Compound; Symmetry; System; Method; Remark; Result
alpha-quartz SiO2; P3221; C on O's site next to interstitial Cu, charge +1, spin 1, about C1 symmetry; DD-PBE0 on HSE06 geometries; the ground state is unsure; "spin population summed over all C atoms 1.11 electrons; spin population summed over all Cu atoms 0.61 electrons; spin population summed over all O atoms 0.22 electrons; spin population summed over all Si atoms 0.06 electrons"
3C-SiC; F-43m; interstitial Si, 3C polytype, charge +1, spin 1/2, about Cs symmetry; DD-PBE0 on HSE06 geometries; "this charge is never the stable one; the state is in doubt"; "spin population summed over all C atoms 0.32 electrons; spin population summed over all Si atoms 0.68 electrons"
cubic diamond (C); -; substitutional F dopant, net charge -2, electron spin 1/2, roughly Cs local symmetry; DD-PBE0 on HSE06 geometries; -; "spin population summed over all C atoms 0.93 electrons; spin population summed over all F atoms 0.07 electrons"